MgPt2Ni (I4/mmm) | SevenNet-l3i5 (machine-learned potential) | wavenumber of the lowest-lying optical phonon at the Brillouin zone centre (negative if imaginary) 102.9 cm⁻¹
Cu2HgSiSSe3 (Cm), In substituting for Hg, 20% In | BEEF-vdW | theoretical energy gap between occupied and unoccupied states 0.000 eV
Hf3SiC (Cmcm) | DFT-PBEsol | electronic density of states near the Fermi level (within about 0.4 eV) 0.527 states/eV per atom
TiAl5 (Cmmm), neutral Al vacancy (site 1 of 3), 36-atom cell, Al-rich | DFT-r2SCAN | formation enthalpy 1.31 eV
vanadium oxydifluoride (P21/c), arsenic substitutional on oxygen (As_O), 1 in 8 | DFT-r2SCAN | mean shortest interatomic distance from the doping site 1.671 Å | relative change in volume per atom 7.566 %
ZrCrB (P4/nmm), (001) surface, 20.1 Å film | DFT-HSE06 | electronic density of states near the Fermi level (within about 0.2 eV) 0.436 states/eV per atom
SrLa2InN (P2/m), lead substitutional on indium (Pb_In), 1 in 6 | MS-B86bl | electronic density of states near the Fermi level (within about 0.4 eV) 0.487 states/eV per atom
Ru4FeGa5(110) surface (P4/mmm), 8.4 Å film | HSE03 | magnetic moment 0.39 μ_B/atom
TaTi4WRu6 (Imm2) | PET-OMat-S (machine-learned potential) | volume per atom 14.9 Å3/atom
CrFeSi(110) surface (F-43m), 16.8 Å film | DFT-PBEsol | surface formation energy 3.03 J/m^2
InGaAl2N4 (P-42c), Mg substituting for In, 1 in 4 | PBEsol+D3(BJ) (remark: doubtful: the moment doesn't fit the electron count, so bands are partly filled on this k-mesh) | total spin magnetic moment of the cell 0.885 μ_B | maximum site-projected spin moment 0.121 μ_B
Ca2CuGe2 (C2/m), Ta substituting for Ca (11-fold site), 1 in 12 | rev-vdW-DF2 (remark: doubtful: it includes the strain energy of another functional's geometry) | substitution energy E_sub 2.53 eV